First-principles data

CuAsSe(100) surface [Pnma], 11.6 Å thick film
functional: vdW-DF2
remark: doubtful
work function φ: 4.65 eV

NbWTe₄ [Cm], two-dimensional crystal, 1-layer-thick film
functional: vdW-DF2
remark: doubtful
work function φ: 5.05 eV

SrRuSi₃(100) surface [I4mm], 6.3 Å thick film
functional: DFT (PBEsol)
work function φ: 3.77 eV

NbWB(001) surface [Cmcm], 4.7 Å thick film
functional: MGGAC
work function φ: 3.96 eV

VWMoGe₆(100) surface [Fmm2], 7.0 Å thick film
functional: MS0
work function φ: 4.24 eV

ordered MgZr₀.₅Ti₀.₅(110) surface [P4mm], 4.2 Å thick film
functional: r2SCAN meta-GGA
work function φ: 3.42 eV

Mg₃YSc₃(0001) surface [P6₃/m], 7.8 Å thick film
functional: DFT-LDA
work function φ: 3.76 eV

MnNi₂Al₃, film with its surfaces parallel to the (110) planes, approx. thickness 8 Å, In instead of the outermost Al
functional: TM
work function φ: 4.20 eV

Ta₃MnRu₂, film with its surfaces parallel to the (110) planes, approx. thickness 9 Å, V instead of the outermost Mn
functional: DFT (PBEsol)
work function φ: 4.70 eV

CrIr₅(010) surface [Cmmm], 22.7 Å thick film
functional: DFT (PBEsol)
work function φ: 5.35 eV

CaZnIn₄(110) surface [Cmcm], 13.0 Å thick film
functional: HSE06 hybrid DFT
work function φ: 3.61 eV

MoCoGa(110) surface [F4̄3m], 11.8 Å thick film
functional: DFT (PBEsol)
work function φ: 4.54 eV

PtNi₂Al₃(101̄0) surface [P3̄m1], 10.8 Å thick film
functional: r2SCAN meta-GGA
work function φ: 4.63 eV

Ta3Al [Cmcm], (010) surface, 14.2 Å film
functional: HISS+SOC
work function φ: 4.55 eV

Pd₆SnTe₂(101̄0) surface [P6̄2m], 12.9 Å thick film
functional: DFT-LDA
work function φ: 4.75 eV

Y₄RuCu₃, film with its surfaces parallel to the (110) planes, approx. thickness 7 Å, Zn instead of the outermost Cu
functional: HSE06 hybrid DFT
work function φ: 3.62 eV